- Ag3AlLa3 in C2/m: DFT-r2SCAN electric field gradient V_zz at Al 1.50 ×10²¹ V/m², aluminum electric field gradient (EFG) asymmetry parameter 0.09, abs(C_Q) for Al 5.33 MHz, maximum aluminum nuclear quadrupole resonance (NQR) frequency 1.59 MHz
- Cr3Mn3Te8 in R-3m: r2SCAN + SOC orbital contribution to the Cr magnetic moment with spins oriented along the c axis 0.019 μ_B, orbital magnetic moment of chromium with spins along the a axis 0.017 μ_B
- LiZn(CO3)(OH) in Pmn21, at T = 300 K: DFT-r2SCAN percent of heat-carrying phonon scattering due to four-phonon processes 15, percentage contribution of tunneling to thermal conductivity 3
- HfTiO4 in I41/a, Al on Ti's site, in the growth that favours it most: r2SCAN with HSE06 band edges formation energy ΔE_f with the Fermi level at the center of the bandgap 0.06 eV
- corundum (Al2O3), (Cl(O)–Hf(Al)) defect complex: DFT-r2SCAN (remark: Cl_O–Hf_Al(0) is lower with its parts further apart) E_b (isolated defects minus complex) for (Cl(O)-Hf(Al))^{×} from Cl(O)^{•} + Hf(Al)′ 0.76 eV
- Al4Fe5Si in P4/mmm: DFT-r2SCAN total magnetic moment per atom 0.27 μ_B/atom
- YCo5P2 in Immm: r2SCAN + SOC anisotropy constant K 0.48 MJ/m³, E_MCA 0.075 meV per magnetic atom
- V5Al2 in C2/m: r2SCAN + SOC anisotropy constant K 0.085 MJ/m³, E_MCA 0.013 meV per magnetic atom
- HgMgO2 in R-3m, point defect Fe(Mg), chemical potentials set by the host's decomposition products: r2SCAN with HSE06 band edges formation energy ΔE_f with the Fermi level at the center of the bandgap 0.04 eV
- BaBi2O4 in C2/m, point defect La(Ba), optimal growth conditions for forming the defect: r2SCAN+rVV10 with HSE06 band edges (remark: further charges may be stable) formation energy ΔE_f with the Fermi level at the center of the bandgap -0.23 eV
- S2Sn in Fd-3m, p-type carriers: HSE06 + SOC peak relaxation-time-normalized power factor at 300 K 69 ×10¹⁰ W/(m K² s), peak relaxation-time-normalized power factor at 600 K 100 ×10¹⁰ W/(m K² s), peak relaxation-time-normalized power factor at 900 K 120 ×10¹⁰ W/(m K² s)
- La3IrPt2Ga3 in P-62m: DFT-r2SCAN abs(C_Q) for Ir 411 MHz, maximum iridium nuclear quadrupole resonance (NQR) frequency 206 MHz, electric field gradient V_zz at Pt 32.0 ×10²¹ V/m², platinum electric field gradient (EFG) asymmetry parameter 0.00